Calculated properties

Nb₃Fe₃Al₂ in R3̄m, no. 166, element: Fe, temperature: 1200, vacancies: 2 / PET-OMat, by classical dynamics (remark: an upper limit) / log10 of Fe's tracer diffusion coefficient (or its upper limit) at 1200 K with 2% of its sites empty, in dynamics under a universal potential -8.27 cm²/s